Calculated properties

compound; space group; theory; in-plane (ab) hole effective mass [m₀]
RbBe2(BO3)F2 (RBBF); No. 167; r²SCAN; 2.3